According to DD-PBE0 on HSE06 geometries, a nearest-neighbor Li_Mg–B_Mg pair in cubic MgO (magnesium monoxide) (space group Fm-3m) (q = -1, S = 1/2, approximate Cs symmetry) has a combined contribution of all boron atoms to the net spin magnetisation of 0.67 electrons, a combined contribution of all lithium atoms to the net spin magnetisation of 0.00 electrons, a combined contribution of all magnesium atoms to the net spin magnetisation of 0.04 electrons and a combined contribution of all oxygen atoms to the net spin magnetisation of 0.28 electrons.
According to DD-PBE0 on HSE06 geometries, Mn_B in cubic BN (boron nitride) (space group F-43m) (defect charge 0, total spin 2, point group approx. D2d) (remark: the ground state is unsure) has a combined contribution of all boron atoms to the net spin magnetisation of 0.19 electrons, a combined contribution of all manganese atoms to the net spin magnetisation of 3.49 electrons and a combined contribution of all nitrogen atoms to the net spin magnetisation of 0.32 electrons.
According to PBEsol on HSE06 geometries, a nearest-neighbor Zn_Ga–B_Ga pair in wurtzite gallium mononitride (space group P63mc) (0 charge state, S = 1/2, symmetry close to C1) has a combined contribution of all boron atoms to the net spin magnetisation of 0.00 electrons, a combined contribution of all gallium atoms to the net spin magnetisation of 0.00 electrons, a combined contribution of all nitrogen atoms to the net spin magnetisation of 0.99 electrons and a combined contribution of all zinc atoms to the net spin magnetisation of 0.00 electrons.
According to r2SCAN on HSE06 geometries, a nearest-neighbor O_C–B_C pair in diamond (carbon) (q = 0, S = 1/2, approximate Cs symmetry) has a combined contribution of all boron atoms to the net spin magnetisation of 0.00 electrons, a combined contribution of all carbon atoms to the net spin magnetisation of 0.91 electrons and a combined contribution of all oxygen atoms to the net spin magnetisation of 0.09 electrons.
At the HSE level, B on Si's site next to C on Si's site in 3C-SiC (space group F-43m) (3C polytype, charge 0, spin 1/2, about Cs symmetry) shows a combined contribution of all boron atoms to the net spin magnetisation of 0.03 electrons, a combined contribution of all carbon atoms to the net spin magnetisation of 0.92 electrons and a combined contribution of all silicon atoms to the net spin magnetisation of 0.06 electrons.